Calculated properties

- adsorbed F monomer on ML 1T-HfSe$_2$: PBEsol (remark: not checked against measurements) energy change on adsorbing an isolated atom on the surface (negative if bound) -3.635 eV
- O$_3$ on C-type (bixbyite) Y$_2$O$_3$(111) after fluorination to 9.3 F per square nanometre, coverage 0.52 × 10¹⁴ cm⁻², molecular state: RPBE-D3//r²SCAN+rVV10 (remark: not checked against measurements; the gap nearly closes, so it's sensitive to the cell and method; one of several forms of this termination) E$_{ads}$ (negative for stable adsorption) -0.42 eV
- zinc-blende GaP [F-43m], Ir on Ga's site, in its lowest form at each charge: r2SCAN (remark: not checked against measurements) relaxation volume for q = +1, E$_F$ at the VBM -2.5 Å3, relaxation volume of the defect with charge +1, electron chemical potential at the CBM -5.6 Å3, biaxial strain coefficient of the defect formation energy ((001) plane, tensile positive), lowest value over all orientations, charge state +1, Fermi energy at the valence-band edge -20 meV/%, max. slope of formation energy vs. (001) biaxial tensile strain across orientational variants of the defect, q = +1, E$_F$ = VBM 34 meV/%, strain sensitivity of the defect formation energy under [110] uniaxial tensile stress, signed minimum over orientations (q = +1, Fermi level at VBM) -42 meV/%, strain coefficient of the formation energy (tension positive) for uniaxial loading along [110] with free lateral relaxation, most positive over orientations, charge +1, Fermi level at E$_V$ 22 meV/%
- Si dangling bond (backed by three O) with Sb in place of the Si near the interface of SiO2 on Si0.75Ge0.25(110) strained to Si, 4.3 Å from interface 2 on the amorphous SiO$_2$ side: HISS (remark: one site in one model; shallow levels aren't counted) lowest-energy charge state over the entire Si$_{0.75}$Ge$_{0.25}$ bandgap 0.00 e
- adsorbate-free Al (111) facet, O atom (in C12H10Co2O6; bonded to C, and to 2 Al of the surface; one of 2 alike) of reacted dicobalt hexacarbonyl tert-butylacetylene (rearranged), surface coverage 0.91 nm⁻²: PBEsol ΔSCF on r²SCAN+rVV10 geometries (remark: not checked against measurements; other products may be lower) ΔE$_B$(O 1s) + Φ(adsorbate-free surface), relative to gaseous Co2(CO)6(HC≡CtBu), O bonded to C -3.06 eV
- α-cristobalite SiO$_2$(101) with 4.9 NH$_2$ per 100 Å², etch step (*O)2SiF2 + HF(g) + NH3(g) → (*O)SiF3 + *OH + NH3(g) (HF breaking the Si-O back bond, with NH3 as the proton's relay; once the site has reacted with 1 HF), 1.63 nm² surface cell: r²SCAN+rVV10 (remark: the saddle covers only part of the step; the surface is metastable, as it has a lower form) Si-F distance at the transition state (a bond that the reaction forms) 2.27 Å, N-H distance at the transition state (a bond that the reaction forms) 1.34 Å, O-H distance at the transition state (a bond that the reaction forms) 3.43 Å, scissile F–H bond length in the transition structure 1.09 Å, scissile N–H bond length in the transition structure 1.02 Å, scissile Si–O bond length in the transition structure 1.60 Å
- a-Zn$_2$SiO$_4$, reaction Zn-O + CH3OH → Zn-OCH3 + H-O of one molecule with one Zn-O bond, transition state, typical 2.01 Å bond, attacked Zn [4 O], leaving O [1 Si, 3 Zn, 95°, 123° and 135° to the bond]: r²SCAN+rVV10 (remark: a learned potential made the glass; other bonds change too) imag. freq. (rest of host fixed) 740 cm⁻¹, Zn–O distance (attacked atom to leaving atom) 3.00 Å, separation between the Zn under attack and the incoming molecule's O 1.93 Å, interatomic distance between the reacting molecule's O and the migrating H 1.25 Å, distance between the leaving O and the transferred H 1.21 Å
- zinc-blende GeSi [F-43m], interstitial Pt, ordered model, neutral: PBEsol (partly with r²SCAN force constants) + T-matrix and Boltzmann transport (remark: the same calculation in r2SCAN missed its lab check; may not be converged in the phonon mesh; from a small supercell, whose images affect the defect strongly; the real, disordered material conducts heat much less well; rough, as an atom is too loosely held to be harmonic) κ$_{lat}$(300 K) at a defect concentration of 1×10¹⁷ cm⁻³ 107 W m⁻¹ K⁻¹, lattice thermal conductivity κ$_L$ (300 K, 1e18 defects/cm³) 94.7 W m⁻¹ K⁻¹, lattice thermal conductivity at room temperature for a defect concentration of 1 × 10¹⁹ cm⁻³ 64.4 W m⁻¹ K⁻¹, lattice thermal conductivity at room temperature for a defect concentration of 1 × 10²⁰ cm⁻³ 26.2 W m⁻¹ K⁻¹
- As dangling bond (backed by one Al, one Ga and one In) with added Br near the interface of Al$_2$O$_3$ on As-terminated In$_{0.5}$Ga$_{0.5}$As(001), interface 2: In$_{0.5}$Ga$_{0.5}$As(001)/Al$_2$O$_3$, lower In$_{0.5}$Ga$_{0.5}$As face, As termination, 0.8 Å into In$_{0.5}$Ga$_{0.5}$As: HISS (remark: one site in one model; the site was built around H, so may be tight; a lower structure may be missing; the passivant doesn't stay bonded at the defect; the defect moves or rebonds away from this site; not checked against measurements) Br binding energy at fixed charge state q = -1 (free-atom reference, positive = bound) 2.69 eV, E$_{bind}$(Br) (isolated-atom reference, exothermic positive, E$_F$ = E$_{CBM}$ of In$_{0.5}$Ga$_{0.5}$As) 2.69 eV
- SiH$_2$I adsorbate on tetragonal MoSi$_2$(112) (Si termination) precovered with (CH$_3$)$_3$CN at 2.4 nm⁻², surface cell area 1.65 nm²: rev-vdW-DF2 (remark: this method missed its lab check on clean surfaces; the clean surface's cell may differ in width) adsorption energy relative to that on the clean surface (positive = destabilized) 0.35 eV
- Ge (Fd-3m) with Mg on 1.56% of the Ge sites (6.8×10²⁰ cm⁻³), periodic array of neutral dopants, at the undoped r2SCAN lattice, no spin-orbit coupling, conduction band edge taken at L: r2SCAN (remark: not checked against measurements) undoped-host Γ-valley offset E$_Γ$ − E$_c$ -0.062 eV, dopant-induced change in the offset of the zone-center conduction valley from the band edge 0.011 eV, energy of the conduction-band valley 0.81 of the way from the zone centre to X in the undoped crystal, measured from the conduction-band edge 0.346 eV, change with doping in the height above the conduction band edge of the valley lying 0.81 of the way from Γ to X -0.012 eV
- the reaction Mo((CH3)3CN)2Cl2(g) + 1/2 Si2H6(g) → Mo(s) + 2 CH3C(CH2)CH3(g) + SiCl2(g) + 5/2 H2(g) + N2(g): CCSD(T) with measured sublimation enthalpies ΔH(298 K) of reaction 1.35 eV
- reaction of adsorbed cyclo[CCH$_2$CHCHCCHCHCH] with adsorbed O to adsorbed cyclo[CCHCHCHCCHCHCH] and OH on Rh(100): RPBE//rev-vdW-DF2 activation energy relative to the separately adsorbed reactants 0.86 eV
- the aqueous cleavage of the Si-N bond of Si(OH)3-NHSiH3 (a cluster model of silicon nitride) by HF, 1 further explicit water, etchant at 1 mol/L, associative path: DLPNO-CCSD(T)/CBS//B3LYP-D4 plus ωB97M-V/SMD solvation (remark: this method missed its lab check) G(reactant complex) − G(separated reactants) at 25 °C 25.7 kJ/mol, ΔG$_{TS1}$ relative to the sum of the isolated reactants (Si–F bond making, T = 25 °C) 70.2 kJ/mol, Gibbs energy of the addition intermediate at 25 °C measured from the isolated reactants -16.3 kJ/mol, relative free energy of TS2 at 25 °C (Si-N cleavage, separated reactants taken as zero) -11.9 kJ/mol, relative free energy of the product complex (PC) at 25 °C, with the sum of the isolated reactants set to zero -37.1 kJ/mol
- W(CO)$_6$(g) + 12 H$_2$(g) → W(s) + 3 C$_2$H$_4$(g) + 6 H$_2$O(g): rev-vdW-DF2 (remark: this method missed its lab check, putting depositions too far uphill) electronic energy of reaction -4.48 eV, ΔG at 200 °C with each gas at 1 bar -0.72 eV, ΔG at 300 °C with each gas at 1 bar -0.36 eV, ΔG at 400 °C with each gas at 1 bar 0.05 eV
- PtAl$_2$ [Fm$\bar{3}$m], Si incorporated on the Pt sublattice, chemical potentials bounded by the elemental phases or spontaneous vacancy formation, competing compounds not considered: PBEsol on r²SCAN geometries (remark: not checked against measurements) solution energy of Si under Pt-rich conditions, relative to bulk Si 1.88 eV, solution energy of Si under Al-rich conditions, relative to bulk Si -0.71 eV
- α-Al$_2$O$_3$ [R$\bar{3}$c], Ru interstitial, charge -1, spin 1/2, about C1 symmetry, nucleus: O with 4 Al at 1.88 to 2.11 Å and 1 Ru at 2.52 Å, 2.52 Å from the atom with the most spin: HSE06 (remark: this charge is never the stable one) ¹⁷O A$_{iso}$ -31.7 MHz, ¹⁷O anisotropic HFCC A$_{aniso}$ (A∥ = A$_{iso}$ + 2A_aniso) -3.82 MHz, ¹⁷O C$_Q$ 2.43 MHz, quadrupolar asymmetry parameter η$_Q$ 0.84, ∫(ρ↑ − ρ↓) dV over the atom's Voronoi cell 0.031 electrons, s-projected spin magnetization within the atom's PAW sphere 0.003 electrons
- rutile SnO$_2$, Tc incorporated on the Sn sublattice, N↑ − N↓ equivalent to 1 μB at q = +2 and 2 μB at q = +1: r²SCAN + one-dimensional multiphonon theory with HSE06 coupling (remark: such values missed their lab check badly, and real capture can be far faster) direct multiphonon hole capture cross-section at room temperature, charge state +1 1.9e-19 cm²
- HfSSe (S-Hf-Se from the top) on HfS$_2$ in the AbC CbA stacking, stacking listed bottom to top, anions in uppercase, layers strained to a common in-plane lattice constant: LDA (remark: not checked against measurements) stacking energy with respect to AbC AcB 55.56 meV per unit cell, interlayer distance between facing atomic planes 3.453 Å, dipole potential step (upper vacuum relative to lower vacuum) 101.5 mV
- the product complex of the gas-phase ligand exchange Hf(N(CH3)2)4 + AlH(CH3)2 → HfH(N(CH3)2)3 + Al(N(CH3)2)(CH3)2, singlet: ωB97X-D3(BJ) Al-N bond distance (bond that forms during the reaction) 1.93 Å, Mayer bond order (MBO) of the Al–N bond created during the reaction 0.64
- 4H-SiC [P6$_3$mc], complex of a F interstitial and Al incorporated on the Si sublattice, Si(h) site, total magnetization 0 μ_B (q = 0) and 1 μ_B (q = -1), metastable structure at q = 0: DD-r²SCAN (remark: one charge is never the lowest (negative U)) mass-weighted displacement ΔQ between charge states 0 and -1 7.15 amu^½ Å, largest atomic displacement between the 0 and -1 charge states 1.49 Å
- amorphous Ga-Zn mixed oxide with a molar Ga-to-Zn ratio of 5:1, O atom (bonded to 3 Ga; 3.75 Å from the defect) at an O vacancy holding two H (charge 0; as two H on metals; the missing O was bonded to 3 Ga; nearest metals Ga at 1.7 Å, Ga at 1.9 Å, Ga at 2.1 Å, Zn at 2.9 Å and Ga at 3.0 Å): LAK on r²SCAN geometries (remark: such values missed their lab check; a learned potential made the glass) nuclear quadrupole coupling constant C_Q of ¹⁷O 4.88 MHz
- hydrogen-terminated silicon (110) with one Si-H bond per top-layer atom, etch step (*Si)(*SiH)2SiI + I2(g) → (*Si)(*SiH)SiI2 + *SiHI (I2 breaking the Si-Si chain bond), 1.25 nm² surface cell: r²SCAN+rVV10 dipole change Δμ per cell along the outward surface normal (adsorbed-product state minus starting surface) -0.11 e Å
- subsurface N_i in Ru(10$\bar{1}$1), N areal density 1.5 nm⁻², energetically preferred site in the top 2.15 Å of the solid: rev-vdW-DF2 lowest of three vibrational eigenfrequencies with only the N atom free to move 528 cm⁻¹, frequency ν of the second stiffest of the three localized N modes with the host held fixed 626 cm⁻¹, N local vibrational mode (LVM) frequency, highest of three, host frozen 731 cm⁻¹